When (10-10) cleavage with In replacing Ga atoms at the fracture plane in GaN (P63mc) (wurtzite structure, 1.51 In per nm² or 1 per 4 primitive cells of the plane, neutral cell, cut between atomic planes 1.84 Å apart, with Ga and N outermost on both sides) is calculated with r²SCAN (remark: not checked against measurements), the change in work of separation per In solute atom vs. the undoped crystal, without surface relaxation is -0.51 eV, the critical cleavage stress σc for rigid separation is 36.5 GPa and the relative shift of the maximum traction from the pure-crystal value is -2.4 %.